TaSi2 (P6222), copper impurity atoms dissolved, rich limits from the elemental reference phases or the onset of spontaneous vacancy formation, neglecting secondary compound phases; optB86b-vdW on r²SCAN geometries (remark: the same calculation in r2SCAN missed its lab check); Ta-rich equilibrium activation enthalpy of diffusion via V_Si, with its most stable site as the zero of energy 2.39 eV; Q (V_Si mechanism, equilibrium, Si-rich, from the most stable site) 3.07 eV
WSi2 (I4/mmm), lithium impurity atoms dissolved, rich limits from the elemental reference phases or the onset of spontaneous vacancy formation, neglecting secondary compound phases; DFT (r2SCAN) (remark: this method missed its lab check; may not be converged with the cell's size; this route is in doubt); W-rich equilibrium activation enthalpy of diffusion via V_Si, with its most stable site as the zero of energy 2.57 eV; Q (V_Si mechanism, equilibrium, Si-rich, from the most stable site) 3.03 eV